DFT results

Compound & Symmetry & Case & Theory & Remark & Result \\
\hline
ScCo2ZnGe2 & P-3m1 & (11-20) surface, 5.9 Å film & r²SCAN & - & density of states within about 0.2 eV of the Fermi level 0.764 states/eV per atom \\
trigonal CdZn₅S₂Se₄ & No. 156 & neutral sulfur monovacancy (VS) (next to 3 Cd and 1 Zn), 36-atom cell & LDA & - & calculated widest gap near the Fermi level 1.136 eV; calculated gap between filled and empty levels 1.136 eV \\
monoclinic In₅Ga₂As₃Sb₄ & No. 8 & neutral arsenic monovacancy (VAs) (next to 4 In), 42-atom cell, from the pure elements & r²SCAN & doubtful & formation energy 2.5 eV \\
monoclinic VPt₄Pd₂ & No. 12 & - & optPBE-vdW & - & density of states within about 0.2 eV of the Fermi level 1.016 states/eV per atom \\
Pt2NiIn4 & R-3m & (10-11) surface, 7.2 Å film & BEEF-vdW & - & density of states within about 0.2 eV of the Fermi level 0.531 states/eV per atom \\
LaPtGe3 & P2/m & (100) surface, 4.2 Å film & rev-vdW-DF2 & - & density of states within about 0.2 eV of the Fermi level 0.592 states/eV per atom \\
cubic LiMgPtSb & No. 216 & neutral antisite platinum on the antimony sublattice (PtSb), 32-atom cell & vdW-DF3-opt1 & - & density of states within about 0.4 eV of the Fermi level 0.207 states/eV per atom \\
MgO & Fm-3m & Rh substituting for Mg, 1 in 27 & GGA-PBEsol & - & substitution energy 6.0 eV \\